rev-vdW-DF2 gives Al(EtCp)I adsorbed on Al-terminated Ni2Al3(10-11) (remark: some starts fell apart, so it may be short-lived) an adsorbate net charge from Bader charge analysis of -1.77 e, a work-function difference between the surface with and without the adsorbate, one adsorbate per 1.21 nm² of 0.13 eV and a highest harmonic wavenumber of the adsorbate of 3082 cm-1.

rev-vdW-DF2 predicts that CH₃C(CH)CH adsorbed on Al/Cu-terminated θ-CuAl₂(101) (remark: the surface itself rearranges) has an adsorbate net charge from Bader charge analysis of -1.92 e, a work-function difference between the surface with and without the adsorbate, one adsorbate per 1.41 nm² of -0.31 eV and a highest harmonic wavenumber of the adsorbate of 3029 cm-1.